Crystal & Space group & Case & Method & Shear modulus (Hill average) [GPa] & Young's modulus (Hill average) [GPa] & Poisson's ratio (Hill average) & Longitudinal speed of sound in a polycrystal [km/s] & Transverse speed of sound in a polycrystal [km/s] & Elastic Debye temperature [K] \\
\hline
BCrMo & P4/mbm & m/n superlattice, m = 1, n = 1 & MACE-MPA-0 (machine-learned potential) & 150.6 & 377.8 & 0.254 & 7.479 & 4.293 & 643.2 \\